Computed values

| formula | space group | case | functional | remark | result |
|---|---|---|---|---|---|
| In₅N₂P₃ | R3m | (112̄0) facet, 5.8 Å slab | r2SCAN | - | mean distance to the closest neighbouring atom 2.278 Å; distance between the top and bottom atomic planes of the slab 4.720 Å; shortest interatomic distance d_min 2.070 Å |
| MoWS₄ | Cmmm | - | r2SCAN | - | V/N 18.5 Å³ per atom |
| WSSe | R3m | two-dimensional crystal, 3 monolayers | optB86b-vdW | doubtful | E_vac − E_CBM 5.26 eV |
| Cd2Zn2Te3Se | R3m | - | LDA | - | formation enthalpy -0.31 eV/atom |